Simulation summary

r²SCAN+rVV10 gives the reaction Hf-O + CH3OH → Hf-OCH3 + H-O of one molecule with one Hf-O bond in HfSiO4 glass (barrier top at a typical 2.19 Å bond, attacked Hf 7-fold coordinated by O, leaving O bound to 1 Si and 2 Hf at 87° and 136° to the bond) (remark: a learned potential made the glass; other bonds change too; the attacked bond doesn't fully break) a partial charge of the attacked hafnium from Bader analysis of 2.60 e, a net Bader charge on the departing O of -1.48 e, an AIM charge on the oxygen atom from the reactant molecule of -1.20 e and a Bader charge of the transferred hydrogen of 0.59 e.
r²SCAN+rVV10 predicts that the reaction Hf-O + HBr → Hf-Br + H-O of one molecule with one Hf-O bond in HfAl2O5 glass (at one 2.11 Å bond picked for a low transition state, with the attacked Hf bonded to 7 O, and the leaving O to 3 Hf and 1 Al at angles of 93°, 105° and 150° to the bond, before the molecule comes) (remark: a learned potential made the glass) has a partial charge of the attacked hafnium from Bader analysis of 2.62 e and a net Bader charge on the departing O of -1.36 e.
r²SCAN+rVV10 predicts that the reaction Hf-N + H2 → Hf-H + H-N of one molecule with one Hf-N bond in amorphous Hf2Si2O5N2 (at one 2.05 Å bond picked for a low product, with the attacked Hf bonded to 3 N and 3 O, and the leaving N to 1 Si and 2 Hf at angles of 116° and 130° to the bond, with the molecule beside it, before it reacts) (remark: a learned potential made the glass) has a partial charge of the attacked hafnium from Bader analysis of 2.54 e, a net Bader charge on the departing N of -1.93 e, a Bader effective charge of the attacking H atom from the molecule of 0.05 e and a Bader charge of the transferred hydrogen of -0.06 e.